* amorphous HfO2 with 6.7 F/nm², top Hf atom (originally bonded to 5 F and 1 O) carrying 1 C2H5 (the surface has 1 F fewer), 1.19 nm² slab cell: r2SCAN+rVV10 (remark: one patch of a glass that a learned potential made; the surface is metastable, as it has a lower form) Bader charge of the Hf atom 2.63 e, total Bader charge on the ligands -0.47 e, outward relaxation of the Hf atom -0.03 angstrom, shortest Hf–surface bond length 1.97 angstrom, residual coordination number of the Hf atom to the surface 5